Calculated properties

When the Ni-Pt-Ga compound Ni3Pt3Ga2 (Pmmm) is calculated with r2SCAN meta-GGA, the mean Ni Bader volume is 10.9 Å^3, the mean Pt Bader volume is 17.3 Å^3 and the mean Ga Bader volume is 10.5 Å^3. When LaAu2Al2 (P4/nmm) is calculated with r2SCAN meta-GGA, the mean La Bader volume is 22.3 Å^3, the mean Au Bader volume is 31.7 Å^3 and the mean Al Bader volume is 9.2 Å^3. We ran r²SCAN+U+rVV10 on the rubidium strontium titanium chloride RbSrTiCl6 (Cc) and found that its mean Rb Bader volume is 25.9 Å^3, its mean Sr Bader volume is 20.5 Å^3, its mean Ti Bader volume is 9.4 Å^3 and its mean Cl Bader volume is 30.2 Å^3. We ran r2SCAN meta-GGA on the La-Pd-Zn compound LaPd2Zn5 (Immm) and found that its mean La Bader volume is 22.5 Å^3, its mean Pd Bader volume is 20.9 Å^3 and its mean Zn Bader volume is 15.7 Å^3. When the niobium nickel arsenide NbNi7As2 (I4/mmm) is calculated with r2SCAN meta-GGA, the mean Nb Bader volume is 12.4 Å^3, the mean Ni Bader volume is 12.0 Å^3 and the mean As Bader volume is 15.8 Å^3. We ran r2SCAN meta-GGA on barium zinc orthosilicate (P6_3) and found that its mean Ba Bader volume is 25.0 Å^3, its mean Zn Bader volume is 11.0 Å^3, its mean Si Bader volume is 2.8 Å^3 and its mean O Bader volume is 16.3 Å^3. When the Ag-Zn-Al compound Ag2ZnAl (Cm) is calculated with r2SCAN meta-GGA, the mean Ag Bader volume is 18.6 Å^3, the mean Zn Bader volume is 14.4 Å^3 and the mean Al Bader volume is 12.0 Å^3. When the iridium bismuth arsenide IrBiAs (P2_1/c) is calculated with r2SCAN meta-GGA, the mean Ir Bader volume is 20.2 Å^3, the mean Bi Bader volume is 24.1 Å^3 and the mean As Bader volume is 19.2 Å^3. When the potassium palladium selenide KPd2Se3 (R-3m) is calculated with r²SCAN+rVV10, the mean K Bader volume is 21.8 Å^3, the mean Pd Bader volume is 18.8 Å^3 and the mean Se Bader volume is 29.4 Å^3. When La2Rh5SnB2 (P4/mbm) is calculated with r2SCAN meta-GGA, the mean La Bader volume is 17.9 Å^3, the mean Rh Bader volume is 17.2 Å^3, the mean Sn Bader volume is 19.8 Å^3 and the mean B Bader volume is 8.4 Å^3. When the niobium tungsten sulfide NbWS4 (Pm) is calculated with r²SCAN+rVV10, the mean Nb Bader volume is 12.1 Å^3, the mean W Bader volume is 13.3 Å^3 and the mean S Bader volume is 21.7 Å^3. When Nd2SiO4Se (Pbcm) is calculated with r2SCAN meta-GGA, the mean Nd Bader volume is 16.9 Å^3, the mean Si Bader volume is 2.8 Å^3, the mean O Bader volume is 13.7 Å^3 and the mean Se Bader volume is 32.2 Å^3.